Crystal; Symmetry; Method; Volume per atom [Å3/atom]
cubic Sn3SiGe4; P-43m; GFN1-xTB (tight binding); 26.7